Computed values

compound	symmetry	system	method	result
WSSe	P-6m2	S_Se[0] center (site 1 of 2), 36-atom cell, from the pure elements	PET-OMat-S+D3(BJ) (machine-learned potential)	formation energy -0.62 eV
Sc2CSe(11-20) surface	R3m	5.7 Å film	PBE0	ionization energy 4.32 eV
TiPt3SSe7	Pm	V_Se[0] center (site 6 of 7), 24-atom cell	MS2	density of states within about 0.4 eV of the Fermi level 0.264 states/eV per atom
LaSO(110) surface	Cmce	5.4 Å film	PBE+D3(BJ)	electron affinity 1.96 eV